At the band alignment in G0W0 (on r²SCAN's bands) level, the (010) surface of Ga2MoO6 (space group Pbcn) shows an ionisation energy by G0W0 of 7.39 eV and an electron affinity by G0W0 at the most stable face of 4.12 eV.

At the band alignment in G0W0 (on r²SCAN's bands) level, a (100)-oriented surface of ScGaO3 (space group C2/m) shows an ionisation energy by G0W0 of 8.06 eV and an electron affinity by G0W0 at the most stable face of 1.96 eV.

At the band alignment in G0W0 (on r²SCAN's bands) level, a (0001)-oriented surface of TlSmS2 (space group R-3m) (remark: 4f levels left out) shows an ionisation energy by G0W0 of 4.89 eV, an electron affinity by G0W0 of 2.15 eV, a margin for making hydrogen at pH 7 by G0W0 of 1.88 eV, a margin for making oxygen at pH 7 by G0W0 of -0.36 eV and a limiting margin for splitting neutral water by G0W0 at the most stable face of -0.36 eV.

At the band alignment in G0W0 (on r²SCAN's bands) level, the (22-1) surface of LaC2BrO6 (space group C2/c) shows an ionisation energy by G0W0 of 9.00 eV and an electron affinity by G0W0 at the most stable face of 2.71 eV.

According to band alignment in G0W0 (on r²SCAN's bands), a (100)-oriented surface of α-BeSO4 (atoms: as cut) has an ionisation energy by G0W0 of 11.76 eV and an electron affinity by G0W0 of 0.58 eV.

At the band alignment in G0W0 (on r²SCAN's bands) level, a (110)-oriented surface of MgCd3Se4 (space group P-43m) shows an ionisation energy by G0W0 of 7.11 eV.

At the band alignment in G0W0 (on r²SCAN's bands) level, a (010)-oriented surface of Li2Tl2GeTe4 (space group Ibam) shows an ionisation energy by G0W0 of 6.12 eV and an electron affinity by G0W0 at the most stable face of 4.90 eV.

At the band alignment in G0W0 (on r²SCAN's bands) level, a (101)-oriented surface of ScAsTe (space group Pnma) shows an ionisation energy by G0W0 of 4.76 eV and an electron affinity by G0W0 at the most stable face of 4.15 eV.

According to band alignment in G0W0 (on r²SCAN's bands), a (010)-oriented surface of wolframite InTaO4 (space group P2/c) has an ionisation energy by G0W0 of 8.37 eV and an electron affinity by G0W0 at the most stable face of 2.60 eV.

At the band alignment in G0W0 (on r²SCAN's bands) level, a (001)-oriented surface of SnS3 (space group P2_1/m) (remark: about 0.3 eV more on a face of like energy) shows an ionisation energy by G0W0 of 5.50 eV, an electron affinity by G0W0 of 4.43 eV and a margin for making oxygen at pH 7 by G0W0 of 0.25 eV.

At the band alignment in G0W0 (on r²SCAN's bands) level, a (10-1)-oriented surface of ScAl3N4 (space group Cm) (remark: from the mean of two faces 1.8 eV apart) shows an ionisation energy by G0W0 of 6.56 eV and an electron affinity by G0W0 of 1.11 eV.

According to band alignment in G0W0 (on r²SCAN's bands), a (110)-oriented surface of La3AlO6 (space group Cmc2_1) has an ionisation energy by G0W0 of 6.12 eV and an electron affinity by G0W0 at the most stable face of -0.75 eV.